Simulation summary

Formula	Case	Functional	Remark	Result
germanium (100) surface in the 2×1 reconstruction with one fluorine atom at each end of every dimer	etch step (*Ge)2(*GeF)GeF + MeOH(g) → (*Ge)2(*GeF)Ge(OCH3) + HF(g) (MeOH replacing F), simulation cell of 1.28 nm²	transition-state theory on RPBE//r2SCAN+rVV10	r2SCAN+rVV10 missed its lab check on barriers	base-10 logarithm of the reaction rate in s⁻¹ per unoccupied site, starting from the gaseous reactant at 1 Torr and 25 °C -5.5; base-10 logarithm of the reaction rate in s⁻¹ per unoccupied site, starting from the gaseous reactant at 1 Torr and 250 °C -2.6; base-10 logarithm of the reaction rate in s⁻¹ per unoccupied site, starting from the gaseous reactant at 1 Torr and 600 °C -0.9
α-cristobalite SiO2(101) surface with 4.9 single silanol groups/nm²	reaction Sn-O-H* + InMe3 → Sn-O-InMe2* + CH4 (next cycle's ligand exchange; following O-H* + SnCl4 → O-SnCl3* + HCl and then O-SnCl3* + H2O → O-SnCl2(OH)* + HCl and then O-SnCl2(OH)* + H2O → O-SnCl(OH)2* + HCl and then O-SnCl(OH)2* + H2O → O-Sn(OH)3* + HCl; the grafted Sn is bonded to one O and one OH of the surface), in-plane supercell area of 1.63 nm²	transition-state theory on HSE06-D3(BJ)//r2SCAN+rVV10 with a ωB97M-V cluster correction	r2SCAN+rVV10 missed its lab check on barriers; other bonds change too; the starting surface has a lower form	base-10 logarithm of the forward reaction rate (s⁻¹ per vacant site) for the gaseous reactant at 1 Torr and 200 °C 1.5; base-10 logarithm of the forward reaction rate (s⁻¹ per vacant site) for the gaseous reactant at 1 Torr and 300 °C 1.2; base-10 logarithm of the forward reaction rate (s⁻¹ per vacant site) for the gaseous reactant at 1 Torr and 400 °C 0.9; base-10 logarithm of the forward reaction rate constant (s⁻¹) from the adsorbed complex at 100 °C 1.2; base-10 logarithm of the forward reaction rate constant (s⁻¹) from the adsorbed complex at 200 °C 3.4; base-10 logarithm of the forward reaction rate constant (s⁻¹) from the adsorbed complex at 300 °C 4.9